We ran r²SCAN on VMnIn2 in P4/mmm and found that its density is 7.52 g/cm³, its energy above competing phases is 108 meV/atom, its cohesive energy is 3.19 eV/atom and its states at Fermi level is 0.36 per eV per atom. We ran r2SCAN+rVV10 on MgZn2O2(CO3) in Cm (no spin) and found that its density is 4.38 g/cm³ and its cohesive energy is 4.87 eV/atom. When AgCuPtS2 in Cmc2_1 is calculated with r2SCAN+rVV10, the density is 7.80 g/cm³ and the cohesive energy is 4.12 eV/atom. We ran r2SCAN+U on Ba2ZrMoO6 in I4/mmm and found that its density is 6.50 g/cm³ and its energy above competing phases is 2 meV/atom.